Calculated properties

Formula; System; Method; Remark; Result
clean TiN(100) surface; "WOCl4 adsorbed on a full inhibitor layer of butanethiol (bound by BuSH → C4H9S* + ½ H2; 5.6 per nm²), 1.78 nm² supercell, gas pressure 10 Pa"; transition-state theory on rev-vdW-DF2//r2SCAN+rVV10; "not checked against measurements; the adsorbed precursor is ionized, so this holds only at about one per cell; the reference layer relaxed to a lower form; with estimated vibrations"; log10 of the equilibrium site occupancy (fraction of sites) by the intact molecule at 400 °C, neglecting reactions -8.9
amorphous HfO2 with 6.7 OH per nm²; "H2O adsorbed on a full inhibitor layer of ethanethiol (bound by EtSH + OH* → C2H5S* + H2O; 3.3 per nm²), 1.19 nm² cell, gas at 10 Pa"; transition-state theory on optB88-vdW//r2SCAN+rVV10; "r2SCAN+rVV10 missed its lab check on layers' densities and losses; one patch of a glass that a learned potential made; the reference surface relaxed to a lower form"; log10 of the equilibrium site occupancy (fraction of sites) by the intact molecule at 250 °C, neglecting reactions -6.3
bare W(110); "tetrakis(dimethylamido)hafnium adsorbed on a full inhibitor layer of (tert-butyl)(dimethylamino)dimethylsilane (bound by SiMe2(tBu)(NMe2) → SiC8H20N* + ½ H2; 2.0 per nm²), less one molecule per cell,, 1.48 nm² cell, gas at 10 Pa"; transition-state theory on rev-vdW-DF2//r2SCAN+rVV10; "not checked against measurements; with estimated vibrations"; log10 of the equilibrium site occupancy (fraction of sites) by the intact molecule at 250 °C, neglecting reactions -12.0
bare Cu(111); "trihydrido(trimethylamine)aluminium adsorbed on a full inhibitor layer of aniline (bound by aniline → C6H6N* + ½ H2; 5.4 per nm²), 1.48 nm² cell, gas at 10 Pa"; transition-state theory on r2SCAN+rVV10; "not checked against measurements; with estimated vibrations"; log10 of the equilibrium site occupancy (fraction of sites) by the intact molecule at 250 °C, neglecting reactions -10.2